We ran DFT-r2SCAN on a Ga atom (bonded to 4 O; 3.41 Å from the defect) at an O vacancy holding one H (charge -1; as H on metal; the missing O was bonded to 2 In, 1 Ga and 1 Zn; nearest metals Zn at 1.9 Å, Ga at 2.0 Å, In at 2.6 Å, In at 2.8 Å and Ga at 3.2 Å) in amorphous InGaZnO4 of low density (5.53 g/cm³) (remark: such values missed their lab check; a learned potential made the glass; metals trap two of the electrons, and in HSE06 such forms are almost never as stable as charge +1) and found that its C_Q (e²qQ/h) of ⁷¹Ga is -7.4 MHz and its quadrupole asymmetry parameter η is 0.66.